First-principles data

| Compound | System | Functional | Remark | Segregation energy from an interstitial site in bulk RuAl (negative if bound) (most stable site) [eV] |
|---|---|---|---|---|
| interstitially dissolved O at the [1-10] symmetric tilt Σ3 (111) grain boundary in CsCl-type RuAl | solute coverage of one atom per 0.62 nm² | GGA-PBEsol | not checked against measurements | -0.88 |